{"formula": "Zn2AlPN4", "sg": "I-4", "xc": "MACE-MPA-0 (machine-learned potential)", "E_form [eV/atom]": -0.70}